Simulation summary

SrY3HfN5 (P21/m) by r²SCAN → density 6.90 g/cm³, energy above competing phases 16 meV/atom, cohesive energy 6.25 eV/atom
ZnMnCrTe3 (Pm) by r2SCAN+rVV10 → density 6.06 g/cm³, energy above competing phases 110 meV/atom, cohesive energy 3.12 eV/atom, states at Fermi level 0.31 per eV per atom
Au5SbS4 (Cm) by r2SCAN+rVV10 → density 8.94 g/cm³, energy above competing phases 39 meV/atom, cohesive energy 3.50 eV/atom
Ta2Mn3Co (R-3m) by r²SCAN → density 11.80 g/cm³, energy above competing phases 66 meV/atom, cohesive energy 5.14 eV/atom, states at Fermi level 0.46 per eV per atom
Au2ZrOSe4 (P1) by r2SCAN+rVV10 → density 7.38 g/cm³, energy above competing phases 60 meV/atom, cohesive energy 4.42 eV/atom
rhombohedral germanium(II) selenide, no spin by r2SCAN+rVV10 → density 5.49 g/cm³, cohesive energy 3.57 eV/atom; vs measured: GeSe (Pnma): density = 5.6 g/cm³, cohesive energy = 642 kJ/mol (heats of formation)
TbMgPb (I4/mmm) by r²SCAN → density 8.20 g/cm³, energy above competing phases -88 meV/atom, states at Fermi level 0.32 per eV per atom
Fe2AlC (R-3m) by GGA-PBEsol → density 6.09 g/cm³, energy above competing phases 75 meV/atom, states at Fermi level 0.69 per eV per atom